Calculated properties

a shorted capacitor of tetragonal (P4mm) BaTiO3 (001) on SrO-ended SrRuO3(001) and under Al(001) (17 cation planes thick, ending in TiO2, cubic perovskite SrRuO3 and fcc Al strained to fit the film, abrupt single-domain model, polarized away from the top interface, reached by spontaneous reversal from the opposite polarity) was studied in r²SCAN+rVV10 (remark: not checked against measurements; an electrode reconstructed), where its mid-film strain along the film normal, referenced to bulk with identical in-plane lattice constants equals 0.2 %. Within r²SCAN+rVV10, a short-circuited Nb(110)/wurtzite GaN(0001)/Nb(110) capacitor (8 cation planes thick, bcc Nb strained to fit the film, single domain) (remark: not checked against measurements; an electrode reconstructed; an interface reacted) is found to have a mid-film strain along the film normal, referenced to bulk with identical in-plane lattice constants of 0.0 %. wurtzite Zn₀.₆₇Mg₀.₃₃O(0001) sandwiched between short-circuited Ti(0001) electrodes (8 cation planes thick, ordered alloy with zigzag chains of the rarer cation, hcp Ti strained to fit the film, single domain) was studied in r²SCAN+rVV10 (remark: not checked against measurements; an electrode reconstructed; an interface reacted), where its mid-film strain along the film normal, referenced to bulk with identical in-plane lattice constants equals 0.2 %.